{"compound": "Cl/Si(100)-(2×1) with Cl-Si-Si-Cl dimers", "system": "etch step (*Si)2SiCl2 + HF(g) → (*Si)SiCl2F + *SiH (HF breaking the Si-Si back bond; once the site has reacted with 1 Cl2), A_cell = 1.18 nm²", "method": "transition-state theory on HSE06-D3(BJ)//r²SCAN+rVV10", "remark": "r2SCAN+rVV10 missed its lab check on barriers; includes the strain of a crowded layer", "common logarithm of the rate in s⁻¹ per empty site for crossing the barrier from the gas at 1 Torr and 25 °C": -15.8, "common logarithm of the rate in s⁻¹ per empty site for crossing the barrier from the gas at 1 Torr and 250 °C": -8.0, "common logarithm of the rate in s⁻¹ per empty site for crossing the barrier from the gas at 1 Torr and 600 °C": -3.7, "log₁₀ of the surface reaction rate constant k (s⁻¹) from the adsorbed state at 25 °C": -8.9}